{"formula": "TiRh2Si", "sg": "I4/mmm", "case": "(100) surface, 7.8 Å film", "xc": "PBEsol", "surface energy γ [J m-2]": 2.4}